Simulation summary

Formula; Space group; Case; Theory; Result
Ca₂Pd₂Au₃; #12; (001) face, 12.8 Å thin film; DFT (PBEsol); DOS within ~0.2 eV of EF 0.373 states/eV per atom
NbRh3; Pm-3m; -; r2SCAN+SOC; "DOS within ~0.2 eV of EF 0.525 states/eV per atom; Fermi velocity averaged over the Fermi surface 5.454 10⁵ m/s"